Simulation summary

Compound  Symmetry  Case  Theory  Remark  Result
MgHfZnGa  Pmmm  -  HSE06  -  calculated E_gap 0.0 eV
HfPtSe3Te  P3m1  +1.5% biaxial strain in the (0001) plane  rVV10  without LO-TO splitting  highest phonon wavenumber at q = 0 (without LO–TO splitting) 196 cm⁻¹
CaSiPAs  I212121  -  LAK  doubtful: it includes the strain energy of another functional's geometry  E_f -0.7 eV atom⁻¹
CuAgIn4  P4/mmm  -  r2SCAN  -  calculated E_gap 0.0 eV
SrNiSi2  R-3m  -  HSE06  -  elastic stiffness c13 36.52 GPa; elastic stiffness c33 120.6 GPa; elastic stiffness c44 50.41 GPa; Poisson's ratio (Hill) 0.253; polycrystalline longitudinal sound velocity 5.861 km/s; aggregate shear-wave velocity V_S 3.372 km/s
MgYCu2Si2  P-3m1  with the lattice vectors of MgYPt2Si2  HSE06  -  average DOS within approximately ±0.2 eV of the Fermi level 0.299 states/eV per atom
Mg2CuAgAl2  C2/m  -  EAM (force field)  -  frequency of the highest optical mode at Γ in the computed cell 353.9 cm⁻¹; excess enthalpy over a mechanical mixture of Imma MgCuAl and Imma MgAgAl 0.625 meV per atom
Sr2ScTaO6  I4/m  -  PBEsol0+SOC  -  calculated smallest valence-to-conduction band gap at the same k-point 5.771 eV
K4AuI2Cl  P2/m  -  PBEsol+D3  doubtful  reciprocal of the direction-averaged inverse hole effective mass 1.780 mₑ
Hf5InN4  Pm  -  rVV10  -  average DOS within approximately ±0.4 eV of the Fermi level 0.309 states/eV per atom; G_VRH 93.32 GPa; VRH-averaged elastic modulus E 234.2 GPa; frequency of the highest optical mode at Γ in the computed cell 532.3 cm⁻¹; excess enthalpy over a mechanical mixture of R-3m In3N2 and R-3m Hf3N2 -68.91 meV per atom; Poisson's ratio (Hill) 0.255
CuBC4N4  P-43m  -  N12  -  mean atomic volume 16 Å^3/atom
Be2Zn2Se3Te  R3m  -  r2SCAN  -  lowest Γ-point phonon frequency excluding acoustic modes (imaginary reported as negative) 40.66 cm⁻¹
TaTiMn4  F-43m  -  WC  -  average DOS within approximately ±0.2 eV of the Fermi level 1.547 states/eV per atom; near-E_F spin polarization -2.73 %; maximum local spin moment 0.331 μB
Al4BP5  I-4m2  -  r2SCAN  -  calculated smallest valence-to-conduction band gap at the same k-point 1.316 eV
TiRh2Li  P4/mmm  -  HSEsol  -  calculated E_gap 0.0 eV
zincblende HgSe  -  (110) in-plane biaxial strain of +2%  Stillinger-Weber (force field)  -  strain energy per atom 5.588 meV per atom; mean in-plane normal stress in the tension-positive convention 1.575 GPa